First-principles data

RuTiScLaO6 (R3, #146) by r2SCAN meta-GGA (remark: doubtful: the cell and its end members may not have kept one structure) => mixing energy relative to LaScTi2O6 and LaScRu2O6 in the R3 structure -123.5 meV atom⁻¹